DFT results

| Compound | System | Theory | Remark | ΔE_el(TS4, H transfer) vs. separated reactants [kJ/mol] | Electronic energy of INT4 (adduct) relative to the separated reactants [kJ/mol] | Electronic energy of the fifth transition state (Ge–O bond breaking) relative to the isolated reactants [kJ/mol] | ΔE_elec of the product complex vs. separated reactants [kJ/mol] |
|---|---|---|---|---|---|---|---|
| Ge-O bond scission in GeF₃-OSi(OH)₃ (Ge silicate cluster model) by aqueous HF in the presence of H₃O⁺ | associative route in 1 M pre-associated etchant with 3 extra explicit solvent waters | ωB97M-V/SMD//B3LYP-D4 | this method missed its lab check | -97.3 | -99.9 | -76.7 | -89.5 |